- LaScO3 with the perovskite structure, (110) film at -2% biaxial strain, space group Pnma, pseudocubic axes a ≤ b: DFT (LDA) (remark: the same calculation in r2SCAN+rVV10 missed its lab check; r2SCAN+rVV10 missed a lab check of how strain shifts anatase's soft mode) soft phonon frequency for polarization along a 176 cm-1, soft-mode frequency along the b axis 176 cm-1, soft-mode frequency (E ∥ c) 158 cm-1, soft-mode share of the a-axis lattice permittivity 0.28, proportion of the ionic dielectric response along b arising from the soft phonon 0.28, fractional soft-mode contribution to ε_ion along c 0.56
- amorphous In-Ga-Zn-O (In:Ga:Zn = 1:3:2), O atom (neighbours Ga at 1.81 Å (which has 4 O), Ga at 1.82 Å (4 O), Zn at 2.30 Å (5 O); 2.85 Å from the defect) at interstitial H (charge -1; as H on metal; nearest metals Zn at 1.7 Å, Zn at 2.1 Å, Ga at 2.5 Å, In at 3.2 Å and Zn at 3.4 Å): DFT (r2SCAN) (remark: such values missed their lab check; a learned potential made the glass; usually not the lowest form at this charge) ¹⁷O C_Q 4.40 MHz, quadrupole asymmetry parameter η 0.86
- wz-GaN with a cation-site Sc concentration of 33.3%, (0001) film at -3% biaxial strain, one quasi-random Ga32Sc16N48 cell: HSE06 on r²SCAN+rVV10 geometries (remark: this method missed its lab check) calculated energy band gap (counting any defect levels) 3.97 eV
- one ruthenium atom incorporated in delta-phase Ni2Si at the silicon lattice site 3.1 Å below the (100) surface terminated by nickel, axes b < a < c: rev-vdW-DF2 (remark: this method missed its lab check on pure metals; the clean slab may be magnetic; a whole plane shifted sideways, so it may depend on the slab's size) Ru-for-Si substitution energy vs. solid ruthenium and silicon 3.08 eV
- tantalum hemicarbide (space group P-3m1), nickel at the carbon position (NiC): optB86b-vdW on r²SCAN geometries (remark: not checked against measurements) E_sol(Ni), μ_Ni = E_bulk(Ni), μ_C = E(diamond) 5.21 eV
- Sc_Mo in MoSi2(112) (tetragonal, Si-terminated, site depth 5.0 Å): rev-vdW-DF2 (remark: this method missed its lab check on pure metals) Sc-for-Mo substitution energy vs. solid scandium and molybdenum 1.27 eV
- OH-terminated amorphous SiO2 (4.1 OH nm⁻²), reaction Ru(chd)(CO)3 → Ru(chd)(CO)2* + CO (Ru(chd)(CO)3 = tricarbonyl(1,3-cyclohexadiene)ruthenium), 1.45 nm² cell, gas at 10 Pa: transition-state theory on rev-vdW-DF2//r²SCAN+rVV10 (remark: this method missed its lab check on sticking probabilities; a lower path may exist; one patch of a glass that a learned potential made; the slab has a lower form; with estimated vibrations) log10 of the net rate per site in s⁻¹ at 150 °C, ignoring competing reactions -12.8, log10 of the net rate per site in s⁻¹ at 250 °C, ignoring competing reactions -10.4, log10 of the net rate per site in s⁻¹ at 350 °C, ignoring competing reactions -8.8, log10 of the net rate per site in s⁻¹ at 450 °C, ignoring competing reactions -7.6
- reaction Mo(N(CH3)2)4(g) → Mo(s) + 4 HCN(g) + 4 H2(g) + 4 CH3(g): RPBE//rev-vdW-DF2 (remark: this method missed its lab check, putting depositions too far uphill) ΔE_el for the reaction 11.36 eV, free energy change of the reaction at 200 °C, 1 bar of each gas 1.90 eV, free energy change of the reaction at 300 °C, 1 bar of each gas 0.27 eV, free energy change of the reaction at 400 °C, 1 bar of each gas -1.35 eV
- the gas-phase oxidative addition Rh(acac) + SiH2Cl2 → Rh(SiH2Cl)(acac)Cl, acac: acetylacetonate: transition-state theory with Eckart tunneling on ωB97M-V//ωB97X-D3(BJ) (remark: this method missed its lab check on rates; in ωB97M-V at 300 °C it's limited by collisions, so only an upper bound; a ground state's spin is unsure; needs a change of spin, so may be far slower; overstated, as the saddle lies below the reactants; may be far slower at low pressure) log10(k_∞/cm³ molecule⁻¹ s⁻¹) at 100 °C on the singlet surface -9.6, log10(k_∞/cm³ molecule⁻¹ s⁻¹) at 200 °C on the singlet surface -9.5, log10(k_∞/cm³ molecule⁻¹ s⁻¹) at 300 °C on the singlet surface -9.5, log10(k_∞/cm³ molecule⁻¹ s⁻¹) at 400 °C on the singlet surface -9.4
- the aqueous cleavage of the B-O bond of B(OH)2-OSi(OH)3 (a cluster model of borosilicate glass) by HCl, 3 further explicit waters, etchant at 1 mol/L, its parts already together, associative path: ωB97M-V/C-PCM//B3LYP-D4 (remark: this method missed its lab check; the change with temperature is unreliable) log10(k_Eyring/s⁻¹) per bond at 80 °C with 1 mol/L pre-associated etchant -1.6
- twin boundary on the (10-14) plane of WC-type MoP: DFT (r2SCAN) (remark: a lower structure may exist) minimum Mo-Mo distance 2.77 Å, d_min(Mo-P) 2.37 Å, minimum P-P distance 2.66 Å
- C6H6_ads on iridium (111): rev-vdW-DF2 shortest C–Ir bond length between adsorbate and surface 2.18 Å, largest C-C bond length inside the adsorbate 1.48 Å